Simulation summary

PBEsol gives a (112̄0)-oriented InBAs₂ surface in R3m (5.7 Å thick) an electron affinity χ of 3.87 eV.
PBE predicts that the (001) surface of HfTiSi4 in P2/c (6.1 Å film) has a work function Φ of 4.60 eV.
PET-MAD-S 1.6 (machine-learned potential) predicts that ordered Ta₀.₇₅Nb₀.₂₅C in P4/mmm has a V/N of 11.2 Å³ per atom.
r2SCAN gives the point defect Cd_Al (next to 6 Al and 6 Nb) in NbMoAlC in P6̄m2 (x_Cd = 25%) a density of states within about 0.4 eV of the Fermi energy of 0.502 states/eV per atom.
PBEsol predicts that a (0001) film of SiO2 (about 7 Å thick, with S for the outermost O) has an ionization potential (IP) of 7.12 eV.
PBE0@PBE gives a (101̄0)-oriented ordered ZnS₀.₅Se₀.₅ surface in P6₃mc (13.4 Å thick) an ionization potential (IP) of 6.61 eV.
PBEsol predicts that the (010) surface of TaNb in Cmmm (9.3 Å film) has a work function Φ of 4.73 eV.
PBE gives a (112̄0)-oriented ordered In₀.₅Ga₀.₅P₀.₅Sb₀.₅ surface in R3m (4.3 Å thick) an ionization potential (IP) of 5.21 eV.